[vdW-DF-cx] Sc₃PbSe₄ (Pm3̄m, cubic) (remark: doubtful: it includes the strain energy of another functional's geometry): energy of mixing from ScSe and PbSe in the Fm-3m structure = 195.2 meV/atom
[revPBE] ScPb₃Se₄ (Pm3̄m, cubic) (remark: doubtful: it includes the strain energy of another functional's geometry): energy of mixing from ScSe and PbSe in the Fm-3m structure = 142.5 meV/atom